| crystal | space group | case | method | remark | ¹⁴N isotropic hyperfine coupling constant [MHz] | ¹⁴N anisotropic hyperfine constant b (A∥ = a + 2b) [MHz] |
|---|---|---|---|---|---|---|
| wurtzite AlN | P6₃mc, #186 | Zr_Al–V_Al pair, charge +1, spin 3/2, about Cs symmetry, nucleus: N with 3 Al at 1.87 to 1.89 Å, with the most spin, mean of 2 alike | r²SCAN on HSE06 geometries | the ground state is unsure; in a test radical the isotropic part was over 25% off the all-electron value | 16.9 | 12.3 |
| hexagonal BN | - | Be_B–Be_B pair, at the measured lattice, charge +1, spin 3/2, about C1 symmetry, nucleus: N with 2 B at 1.42 to 1.44 Å and 1 Be at 1.57 Å, 2.75 Å from the atom with the most spin | r²SCAN on HSE06 geometries | in a test radical the isotropic part was over 25% off the all-electron value | 5.54 | 4.98 |